Calculated properties

crystal & space group & case & theory & remark & result \\
\hline
cristobalite-type GeO$_{2}$ & P4$_{1}$2$_{1}$2 & substitutional Nb impurity at the Ge site, 1 in 8 & PET-OMat-S+D3(BJ) (machine-learned potential) & - & substitution energy E$_{sub}$ -1.31 eV \\
LaSc2NO2 & P-3m1 & (11-20) surface, 4.8 Å film & DFT-PBEsol & - & average DOS within approximately ±0.2 eV of the Fermi level 0.527 states/eV per atom \\
lead tin sulfide (Pb$_{4}$Sn$_{3}$S$_{7}$) & Cm & neutral Pb vacancy defect (site 3 of 4), 42-atom cell, from the pure elements & DFT-r2SCAN & - & defect formation enthalpy ΔH$_{f}$ 1.31 eV \\
intermetallic Pt$_{3}$CuNiAl$_{3}$ & I4mm & - & DFT-r2SCAN & - & density ρ 11.70 g/cm^3; average nearest-neighbour interatomic distance 2.515 Å; lattice parameter along the a axis 5.554 Å; lattice parameter c 14.51 Å; Cu–neighbour distance averaged over the 12 closest atoms 2.721 Å; Ni–neighbour distance averaged over the 12 closest atoms 2.712 Å \\
intermetallic Pd$_{4}$CuAl$_{3}$ & P4/mmm & neutral Al vacancy defect (14-fold site), 32-atom cell & DFT-PBEsol & - & average DOS within approximately ±0.4 eV of the Fermi level 0.357 states/eV per atom \\
VSb$_{3}$Rh$_{12}$ & Im$\bar{3}$m & - & PET-OMAD-S (machine-learned potential) & - & V/N 14.5 Å³/atom \\
iron cobalt germanide (FeCo$_{4}$Ge) & C2/m & (110)-oriented surface, 12.6 Å film & DFT-r2SCAN & - & average DOS within approximately ±0.2 eV of the Fermi level 0.780 states/eV per atom; spin polarisation of the electronic states near the Fermi level -61.10 %; maximum local spin moment 2.810 μ_B \\
Bi6Se4S2Te3 & Cm & - & GAM & doubtful: it includes the strain energy of another functional's geometry & energy relative to the composition-weighted average of Bi$_{2}$Se$_{2}$Te and Bi$_{2}$S$_{2}$Te in their R$\bar{3}$m forms 0.238 meV/atom \\
calcium rhodium antimonide (CaRhSb$_{2}$) & P4/nmm & (100)-oriented surface, 8.6 Å film & DFT-HSE06 & - & calculated band gap 0.00 eV \\
Ta3VN4 & P-6m2 & neutral Ta vacancy (site 2 of 2), 32-atom cell, from the pure elements & DFT-PBEsol & - & defect formation enthalpy ΔH$_{f}$ 4.00 eV \\
zirconium titanium arsenide (Zr$_{3}$TiAs$_{4}$) & P3m1 & - & DFT-PBEsol & - & average DOS within approximately ±0.4 eV of the Fermi level 0.383 states/eV per atom \\
intermetallic CaMg$_{5}$Cu$_{2}$ & Immm & - & DFT-PBEsol & - & V/N 21.2 Å³/atom \\
AlSiCN & P3m1 & - & WC & - & V/N 10.5 Å³/atom \\
CsMnBr3 & P63/mmc & - & DFT-r2SCAN & not the ground state & calculated largest gap near E$_{F}$ 2.272 eV; calculated E$_{gap}$ (HOMO-LUMO) 2.272 eV \\
YFeO$_{3}$ orthoferrite & - & (100)-oriented surface, 5.5 Å film & vdW-DF & - & magnetic moment 0.67 Bohr magnetons per atom \\
YScPt & P31m & Zr substituting for Y, 1 in 9 & DFT-r2SCAN & - & lattice parameter along the a axis 7.074 Å; lattice parameter c 4.652 Å; average distance from the impurity site to the 15 nearest atoms 3.330 Å; atomic volume change ΔΩ/Ω$_{0}$ -1.036 % \\